Computed values

Compound & Space group & Method & Hole effective mass (harmonic mean over directions) [m0] \\
\hline
BaBi2B2O7 & R32 & AM05 & 1.385 \\